DFT results

DFT-r2SCAN predicts that ordered CsK0.5Rb0.5PtC2 (No. 8) has a softest optical mode frequency at q = 0 (negative if unstable) of 32.60 cm-1.

DFT-r2SCAN predicts that VP (vanadium phosphide) (No. 194) (started as wurtzite) (remark: doubtful: two programs disagree under PBEsol) has a c-axis resistivity due to electron-phonon scattering at 300 K of 17.78 μΩ·cm and an electron-phonon coupling parameter of 0.387.

AFQMC predicts that AlO (Imm2) has a crystal binding energy relative to isolated atoms of 5.813 eV atom⁻¹.

GAM gives Ba2PSbO6 (No. 225) a S-wave velocity of the polycrystalline material of 3.003 km s⁻¹ and a Debye characteristic temperature from elastic data of 418.2 K.

PET-OMat-S (machine-learned potential) predicts that Cu2ZrP2 (P-3m1) (+1.5% uniaxial strain along [0001]) (remark: without LO-TO splitting) has an ω_max(Γ) of 322 cm-1.

PBEsol+DMFT gives AlMn2Mo (No. 225) (-1.5% biaxial strain in the (001) plane) a largest lasting magnetic moment of any d shell in the paramagnetic regime of 1.264 μB, a maximum equal-time d-shell moment of 2.384 μB and a quasiparticle mass enhancement of 2.467.

MACE-MPA-0 (machine-learned potential) gives Ag5Hf (No. 123) an atomic volume of 18.7 Å^3/atom.

PET-OMat-S+D3(BJ) (machine-learned potential) predicts that SnBaK4Se2Te2 (No. 6) has an E_f of -1.01 eV atom⁻¹.

SevenNet-0 (machine-learned potential) predicts that CuPt2B (No. 164) (remark: doubtful: it relaxed to a cell whose proportions differ from the given one's by over 8%) has a softest optical mode frequency at q = 0 (negative if unstable) of 110.6 cm-1.

MS0 gives 2H-vanadium ditelluride a maximum local spin moment of 1.166 μB.

DFT-HSE06 predicts that hcp Ag (P63/mmc) (+2.25% shear strain between [11-20] and [0001]) has a computed energy band gap of 0.00 eV. Measurements on unstrained Ag (phase not stated) find a band gap of 0 eV (a metal, no gap).

DFT-HSE06 gives PbCs2Br4 (No. 12) a computed direct band gap of 3.909 eV.

HISS predicts that Pb2Si2CGe3 (Cm) has a near-Fermi-level density of states (DOS, window half-width ≈ 0.4 eV) of 0.052 states/eV per atom.

DFT-PBEsol gives BaMg2Pb3S6 (C2/m) a softest optical mode frequency at q = 0 (negative if unstable) of 27.31 cm-1.

DFT-r2SCAN gives Ga3PAs2 (P63mc) (remark: without LO-TO splitting) an ω_max(Γ) of 375 cm-1.

HSE06+D3(BJ) predicts that Sb2PS2 (C2/m) has a computed energy band gap of 0.42 eV.